Computed values

compound  system  functional  remark  result
bixbyite In$_{2}$O$_{3}$  sodium substituting for indium, defect charge -1, S = 1/2, In position (6 × O, d$_{avg}$ = 2.18 Å), ~C1 point symmetry  r2SCAN on HSE06 geometries  this charge is never the stable one  N↑ − N↓ summed over all In atoms -0.03 electrons; N↑ − N↓ summed over all Na atoms 0.00 electrons; N↑ − N↓ summed over all O atoms 1.03 electrons
Si  substitutional indium dopant, charge state 0, total spin 1/2, point group approx. Cs  HSE06  the cell is far too small for this state  N↑ − N↓ summed over all In atoms 0.07 electrons; N↑ − N↓ summed over all Si atoms 0.93 electrons
InP  missing phosphorus atom, spin-1/2 defect with charge +2 in a roughly C_3v configuration  DD-PBE0 on HSE06 geometries  this charge is never the stable one  N↑ − N↓ summed over all In atoms 0.70 electrons; N↑ − N↓ summed over all P atoms 0.29 electrons